C$_{29}$H$_{35}$NO$_{6}$ (space group P1, triclinic)
functional: r2SCAN+rVV10
main component V$_{zz}$ of the EFG tensor at N: -10.2 ×10²¹ V/m²
η of the EFG at N: 0.01
modulus of the nitrogen nuclear quadrupole coupling e²Qq/h: 5.03 MHz
highest-frequency N NQR line: 3.79 MHz

Rb$_{2}$(OH)I (space group P2$_{1}$/m, monoclinic)
functional: r2SCAN+rVV10
main component V$_{zz}$ of the EFG tensor at O: 14.2 ×10²¹ V/m²
η of the EFG at O: 0.04
modulus of the oxygen nuclear quadrupole coupling e²Qq/h: 8.77 MHz
highest-frequency O NQR line: 2.63 MHz
main component V$_{zz}$ of the EFG tensor at H: 4.56 ×10²¹ V/m²
η of the EFG at H: 0.00

SrCaMg6 (space group Amm2)
functional: r²SCAN
main component V$_{zz}$ of the EFG tensor at Sr: 1.32 ×10²¹ V/m²
η of the EFG at Sr: 0.84
modulus of the strontium nuclear quadrupole coupling e²Qq/h: 9.77 MHz
highest-frequency Sr NQR line: 1.53 MHz
main component V$_{zz}$ of the EFG tensor at Ca: -0.88 ×10²¹ V/m²
η of the EFG at Ca: 0.51

ZnTiNb$_{2}$O$_{8}$ (space group P2, monoclinic)
functional: r²SCAN
main component V$_{zz}$ of the EFG tensor at Zn: 3.92 ×10²¹ V/m²
η of the EFG at Zn: 0.38
modulus of the zinc nuclear quadrupole coupling e²Qq/h: 11.6 MHz
highest-frequency Zn NQR line: 3.38 MHz
main component V$_{zz}$ of the EFG tensor at Ti: -3.58 ×10²¹ V/m²
η of the EFG at Ti: 0.60

Cs$_{2}$AgCrI$_{6}$ (space group Fm-3m, cubic)
functional: r2SCAN+U+rVV10
main component V$_{zz}$ of the EFG tensor at Cs: -0.079 ×10²¹ V/m²
η of the EFG at Cs: 0.00
modulus of the cesium nuclear quadrupole coupling e²Qq/h: 0.0066 MHz
highest-frequency Cs NQR line: 0.0014 MHz
main component V$_{zz}$ of the EFG tensor at Ag: -0.072 ×10²¹ V/m²
η of the EFG at Ag: 0.00

C$_{10}$H$_{12}$Cl$_{2}$CuO$_{6}$ (space group C2/c, monoclinic)
functional: r2SCAN+rVV10
main component V$_{zz}$ of the EFG tensor at Cu: -20.4 ×10²¹ V/m²
η of the EFG at Cu: 0.20
modulus of the copper nuclear quadrupole coupling e²Qq/h: 109 MHz
highest-frequency Cu NQR line: 54.7 MHz
main component V$_{zz}$ of the EFG tensor at Cl: 36.7 ×10²¹ V/m²
η of the EFG at Cl: 0.12

RbAgHfTeSe2 (space group P21/m)
functional: r2SCAN+rVV10
main component V$_{zz}$ of the EFG tensor at Rb: -2.10 ×10²¹ V/m²
η of the EFG at Rb: 0.91
modulus of the rubidium nuclear quadrupole coupling e²Qq/h: 6.77 MHz
highest-frequency Rb NQR line: 3.83 MHz
main component V$_{zz}$ of the EFG tensor at Ag: -0.66 ×10²¹ V/m²
η of the EFG at Ag: 0.91

La$_{2}$YMgCo (space group P4/mmm, tetragonal)
functional: r²SCAN
main component V$_{zz}$ of the EFG tensor at La: 17.0 ×10²¹ V/m²
η of the EFG at La: 0.75
modulus of the lanthanum nuclear quadrupole coupling e²Qq/h: 84.9 MHz
highest-frequency La NQR line: 17.1 MHz
main component V$_{zz}$ of the EFG tensor at Y: -13.1 ×10²¹ V/m²
η of the EFG at Y: 0.00

TiNbMn4 (space group R3m)
functional: r²SCAN
main component V$_{zz}$ of the EFG tensor at Ti: -1.31 ×10²¹ V/m²
η of the EFG at Ti: 0.00
modulus of the titanium nuclear quadrupole coupling e²Qq/h: 7.80 MHz
highest-frequency Ti NQR line: 1.67 MHz
main component V$_{zz}$ of the EFG tensor at Nb: -2.21 ×10²¹ V/m²
η of the EFG at Nb: 0.00

K$_{8}$SnP$_{4}$ (space group Fd-3m, cubic)
functional: r2SCAN+rVV10
main component V$_{zz}$ of the EFG tensor at Sn: 0.00 ×10²¹ V/m²
main component V$_{zz}$ of the EFG tensor at P: 9.88 ×10²¹ V/m²
η of the EFG at P: 0.00

spinel germanium nitride
functional: r²SCAN
main component V$_{zz}$ of the EFG tensor at N: 4.20 ×10²¹ V/m²
η of the EFG at N: 0.00
modulus of the nitrogen nuclear quadrupole coupling e²Qq/h: 2.08 MHz
highest-frequency N NQR line: 1.56 MHz

Tl$_{2}$Cu$_{2}$MnTe$_{4}$ (space group C2/m, monoclinic)
functional: r2SCAN+rVV10
main component V$_{zz}$ of the EFG tensor at Tl: -4.05 ×10²¹ V/m²
η of the EFG at Tl: 0.90
main component V$_{zz}$ of the EFG tensor at Cu: 1.32 ×10²¹ V/m²
η of the EFG at Cu: 0.86
modulus of the copper nuclear quadrupole coupling e²Qq/h: 7.04 MHz
highest-frequency Cu NQR line: 3.93 MHz

BaMgGa$_{2}$Si (space group Imm2, orthorhombic)
functional: r²SCAN
main component V$_{zz}$ of the EFG tensor at Ba: 7.77 ×10²¹ V/m²
η of the EFG at Ba: 0.28
modulus of the barium nuclear quadrupole coupling e²Qq/h: 44.3 MHz
highest-frequency Ba NQR line: 22.4 MHz
main component V$_{zz}$ of the EFG tensor at Mg: -0.98 ×10²¹ V/m²
η of the EFG at Mg: 0.17

Sr$_{2}$YGaS$_{5}$ (space group Cmc2$_{1}$, orthorhombic)
functional: r²SCAN
main component V$_{zz}$ of the EFG tensor at Y: -1.02 ×10²¹ V/m²
η of the EFG at Y: 0.77
main component V$_{zz}$ of the EFG tensor at Ga: -5.21 ×10²¹ V/m²
η of the EFG at Ga: 0.51
modulus of the gallium nuclear quadrupole coupling e²Qq/h: 21.5 MHz
highest-frequency Ga NQR line: 11.2 MHz

BaCa$_{2}$Ga$_{2}$Al$_{2}$ (space group R-3m, rhombohedral)
functional: r²SCAN
main component V$_{zz}$ of the EFG tensor at Al: 1.14 ×10²¹ V/m²
η of the EFG at Al: 0.00
modulus of the aluminum nuclear quadrupole coupling e²Qq/h: 4.04 MHz
highest-frequency Al NQR line: 1.21 MHz

AgInGeSe$_{4}$ (space group I-4, tetragonal)
functional: r2SCAN+rVV10
main component V$_{zz}$ of the EFG tensor at Ge: 2.03 ×10²¹ V/m²
η of the EFG at Ge: 0.00
modulus of the germanium nuclear quadrupole coupling e²Qq/h: 9.64 MHz
highest-frequency Ge NQR line: 1.61 MHz
main component V$_{zz}$ of the EFG tensor at Se: -26.8 ×10²¹ V/m²
η of the EFG at Se: 0.97